RPBE on rescaled r²SCAN geometries predicts that the C–C interstitial–interstitial complex in cubic Rh [Fm-3m] (108-site supercell, 4.67 Å apart, sharing no host neighbours, each C beside 6 Rh) (remark: not checked against measurements) has a binding energy of the complex (positive if association is favoured) of -0.020 eV.